two-step (AB) thermal ALD of Ni on single-crystal Ni(111), A = NiCl2, B = Zn(C2H5)2, doses: 10 Pa for 2 s then 100 Pa for 10 s, with 5 s purges; a mean-field microkinetic model on rev-vdW-DF2 (worse than guessing on published processes) (remark: this model missed its lab check; growth may be false or begin too cold, as the functionals may put it too far downhill; by-products leave only because the model's crowding weakens their binding; self-limited growth, with solid C favoured; growth may be false, as a reactant would probably just condense; growth that counts as self-limited may still rise with the dose); net Ni growth per cycle (200 °C): 18 atoms/nm²
thermal ALD of NiSi on Ni/Si-terminated NiSi(010) (axes b < a < c) from Ni(CH2CHCH2)Cp, then SiH2Cl2, doses: 10 Pa for 2 s then 100 Pa for 10 s, with 5 s purges; a mean-field microkinetic model on optB88-vdW//rev-vdW-DF2 (worse than guessing on published processes) (remark: this model missed its lab check; growth from the precursor alone may be false; the precursor already loosens a ligand as it lands; the model has no sink for the precursor's carbon, so any that stays limits growth; some by-products' volatility is assumed; saturation is unsure, as dense layers rebuild the surface; self-limited growth, off the film's composition, with solid SiC favoured; not yet steady); net Ni growth per cycle (300 °C): 0.20 atoms/nm²; net Si growth per cycle (300 °C): 0.40 atoms/nm²